Compound, Symmetry, Functional, Remark, Mixing energy relative to Cs2Tl2Cl3F3 and Cs2Ga2Cl3F3 in the R3m structure [meV/atom]
Cs2TlGaCl3F3, #160, PBE+D3(BJ), doubtful: it includes the strain energy of another functional's geometry, 139.9